First-principles data

Zn2C in Fm-3m; B3LYP; calculated band gap: 0.96 eV